Computed values

compound	symmetry	system	functional	result	measured
orthorhombic EuAl2Se4	Cccm	-	r²SCAN	volumetric mass density 4.67 g/cm^3; E_compound − E_competing phases -58 meV/atom; cohesive energy 4.22 eV per atom	EuAl2Se4 (orthorhombic): density = 4.75 g/cm³ (X-ray density)
Y2Ge2O7	P-1	-	r²SCAN	volumetric mass density 5.19 g/cm^3; E_compound − E_competing phases 30 meV/atom; cohesive energy 6.09 eV per atom	-
tetragonal MgBe15Sn16P32	P-4	-	r²SCAN	volumetric mass density 3.92 g/cm^3; E_compound − E_competing phases 12 meV/atom; cohesive energy 3.71 eV per atom	-
rhombohedral TcGa31Sb8As24	R3m	-	r²SCANh	volumetric mass density 5.43 g/cm^3; E_compound − E_competing phases 58 meV/atom	-
orthorhombic Na3Ca2BiO6	Fddd	-	r²SCAN	volumetric mass density 4.71 g/cm^3; E_compound − E_competing phases -31 meV/atom; cohesive energy 4.35 eV per atom	-
tetragonal PtZnGa	P4_2/mmc	-	r²SCAN	volumetric mass density 10.60 g/cm^3; E_compound − E_competing phases 32 meV/atom; cohesive energy 3.87 eV per atom; electronic density of states at the Fermi level N(E_F) 0.37 per eV per atom	-
orthorhombic Ra3SnO4	Pmn2_1	-	r²SCAN	volumetric mass density 8.17 g/cm^3; E_compound − E_competing phases 70 meV/atom; cohesive energy 4.67 eV per atom	-
trigonal Na4Ti5O12	-	-	r²SCAN+rVV10	volumetric mass density 3.76 g/cm^3; E_compound − E_competing phases -20 meV/atom; cohesive energy 6.04 eV per atom	-
La3Al5O12 garnet	-	-	r²SCAN	volumetric mass density 5.18 g/cm^3; E_compound − E_competing phases 70 meV/atom; cohesive energy 6.66 eV per atom	-
orthorhombic ZrRh	Cmcm	-	r²SCAN	volumetric mass density 8.91 g/cm^3; E_compound − E_competing phases -80 meV/atom; cohesive energy 6.42 eV per atom; electronic density of states at the Fermi level N(E_F) 0.39 per eV per atom	-
YIn15Sb16	Cm	-	r²SCAN+rVV10	volumetric mass density 5.54 g/cm^3; E_compound − E_competing phases 60 meV/atom; cohesive energy 2.98 eV per atom	-
rhombohedral Pr2Co14Al3	R-3m	-	r²SCAN	volumetric mass density 7.67 g/cm^3; E_compound − E_competing phases 123 meV/atom; electronic density of states at the Fermi level N(E_F) 0.98 per eV per atom	-
tetragonal NaBa7(O2)8	I4mm	-	PBEsol	volumetric mass density 5.40 g/cm^3; E_compound − E_competing phases 19 meV/atom; electronic density of states at the Fermi level N(E_F) 0.44 per eV per atom	-
Na2UO4	Pbam	-	r²SCAN	volumetric mass density 5.97 g/cm^3; E_compound − E_competing phases -28 meV/atom; cohesive energy 5.53 eV per atom	Na2UO4 (orthorhombic, Fmmm): density = 5.51 g/cm³
monoclinic TiSi2O6	C2/c	-	r²SCAN	volumetric mass density 3.17 g/cm^3; E_compound − E_competing phases 23 meV/atom; cohesive energy 6.53 eV per atom	-
orthorhombic Zn2GaAsN4	Pmn2_1	-	r²SCAN	volumetric mass density 6.04 g/cm^3; E_compound − E_competing phases 11 meV/atom; cohesive energy 3.73 eV per atom	-
tetragonal Zn3BeSe4	I-42m	-	r²SCAN+rVV10	volumetric mass density 5.16 g/cm^3; E_compound − E_competing phases 9 meV/atom; cohesive energy 3.32 eV per atom	-
orthorhombic ScGa2	Imma	-	r²SCAN	volumetric mass density 5.77 g/cm^3; E_compound − E_competing phases -17 meV/atom; cohesive energy 3.86 eV per atom; electronic density of states at the Fermi level N(E_F) 0.51 per eV per atom	-
Er2FeCo2	Cmce	-	r²SCAN	volumetric mass density 9.74 g/cm^3; E_compound − E_competing phases 54 meV/atom; electronic density of states at the Fermi level N(E_F) 0.70 per eV per atom	-
monoclinic La5Si3	C2/m	-	r²SCAN	volumetric mass density 5.47 g/cm^3; E_compound − E_competing phases 15 meV/atom; cohesive energy 4.87 eV per atom; electronic density of states at the Fermi level N(E_F) 0.88 per eV per atom	La5Si3 (I4/mcm): density = 5.828 g/cm³ (X-ray)
tetragonal SrHCl	P4/nmm	-	r²SCAN	volumetric mass density 3.51 g/cm^3; E_compound − E_competing phases -49 meV/atom; cohesive energy 3.63 eV per atom	density = 3.52 g/cm³ (PbFCl type)
orthorhombic Sr5In2Bi6	Pbam	-	r²SCAN+rVV10	volumetric mass density 6.94 g/cm^3; E_compound − E_competing phases -18 meV/atom; cohesive energy 3.19 eV per atom	-
La2Pt3GaSi4	Ibam	-	r²SCAN	volumetric mass density 9.46 g/cm^3; E_compound − E_competing phases 10 meV/atom; cohesive energy 5.70 eV per atom; electronic density of states at the Fermi level N(E_F) 0.21 per eV per atom	-
triclinic Rb3NaNb4(PO4)8	P1	non-spin-polarized	HSE06	volumetric mass density 2.98 g/cm^3	-